Q: What does DFT (r2SCAN) give for SrCoPdGa in P2_1/m (SL with (m, n) = (2, 2))?
A: The net spin moment is 0.39 μ_B/atom.

Task: estimate the DFT (LDA) result for MgZnC3 in P2/m (1 + 1 superlattice) (remark: doubtful: it includes the strain energy of another functional's geometry).
Answer: formation energy from the elements 0.44 eV atom⁻¹

Task: estimate the DFT (r2SCAN) result for BeHgSiGeAs4 in I-4 (SL with (m, n) = (3, 3)).
Answer: formation energy from the elements -0.11 eV atom⁻¹

Q: What does rSCAN give for TaWAs2 in Pmc21 (1 + 1 superlattice) (remark: doubtful: it includes the strain energy of another functional's geometry)?
A: The formation energy from the elements is -0.31 eV atom⁻¹.